Computed values

Within MS-PBEl, GeNiPdSiTi (Imm2, No. 44) (remark: doubtful: it includes the strain energy of another functional's geometry) is found to have a mixing energy relative to TiNi₂SiGe and TiPd₂SiGe in the I4mm structure of 21.31 meV atom⁻¹.